First-principles data

Q: What does MS-B86bl give for hexagonal Ru3UB2 (P6/mmm)?
A: The magnetic moment is 0.21 μB per atom.